Simulation summary

At the PBEsol level, silver substituting for cadmium (site 2 of 2) in ordered Cd0.5Zn0.5O (No. 156) (1 in 8) shows a computed E_LUMO − E_HOMO of 0.000 eV.
At the LDA level, hexagonal GST-147 shows a computed E_LUMO − E_HOMO of 0.126 eV.
At the rev-vdW-DF2 level, neutral hydrogen in an interstitial position in WMoSe2Te2 (No. 187) (24-atom cell) shows a computed E_LUMO − E_HOMO of 0.000 eV.
According to PBE+D3(BJ), V substituting for Ti in TiSnS4 (P3m1) (1 in 4) has a computed E_LUMO − E_HOMO of 0.000 eV.